DFT results

Task: estimate the r2SCAN+rVV10 result for orthorhombic MoCl3 [Pmmn].
Answer: density 3.47 g/cm³ and cohesive energy 3.71 eV atom⁻¹
In the lab, MoCl3 (phase not stated) shows a density of 3.74 g/cm³.

Task: estimate the DFT (PBEsol) result for trigonal Ta2Ni9Zn [P-3m1].
Answer: density 11.44 g/cm³ and density of states at the Fermi level 0.12 per eV per atom

Q: What does r2SCAN meta-GGA give for monoclinic CsSbO2 [C2/c]?
A: The density is 4.94 g/cm³, the energy above the convex hull of competing phases is -41 meV/atom and the cohesive energy is 3.86 eV atom⁻¹.

Task: estimate the r2SCAN meta-GGA result for cubic Li3BeH5 [Fm-3m].
Answer: density 0.76 g/cm³, energy above the convex hull of competing phases 46 meV/atom and cohesive energy 2.58 eV atom⁻¹

Task: estimate the DFT (PBE) result for Nb6Ni7Ga6 [P3m1].
Answer: density 7.87 g/cm³, energy above the convex hull of competing phases 23 meV/atom, cohesive energy 5.14 eV atom⁻¹ and density of states at the Fermi level 0.18 per eV per atom

Task: estimate the r2SCAN meta-GGA result for hexagonal CsCaCl3 [P63/mmc].
Answer: density 2.81 g/cm³, energy above the convex hull of competing phases 55 meV/atom and cohesive energy 3.90 eV atom⁻¹
Measurements on CsCaCl3 (Pm-3m) find a density of 2.9 g/cm³.

Q: What does r2SCAN meta-GGA give for monoclinic Be3B2O6 [Cm]?
A: The density is 3.10 g/cm³ and the cohesive energy is 6.44 eV atom⁻¹.

Q: What does r2SCAN+rVV10 give for tetragonal TlInTe2?
A: The density is 7.27 g/cm³, the energy above the convex hull of competing phases is -82 meV/atom and the cohesive energy is 2.98 eV atom⁻¹.

Task: estimate the r2SCAN meta-GGA result for Rh7Al6 [R-3m].
Answer: density 8.44 g/cm³, cohesive energy 5.60 eV atom⁻¹ and density of states at the Fermi level 0.496 per eV per atom

Task: estimate the r2SCAN+U result for CoPtO3 [Fddd].
Answer: density 8.82 g/cm³ and energy above the convex hull of competing phases 184 meV/atom

Q: What does DFT (PBE) give for Gd3In [Pm-3m]?
A: The density is 8.28 g/cm³, the energy above the convex hull of competing phases is -15 meV/atom, the cohesive energy is 3.65 eV atom⁻¹ and the density of states at the Fermi level is 0.66 per eV per atom.

Task: estimate the r2SCAN meta-GGA result for triclinic LiNb3Br4 [P-1].
Answer: density 5.34 g/cm³, energy above the convex hull of competing phases 293 meV/atom and cohesive energy 4.00 eV atom⁻¹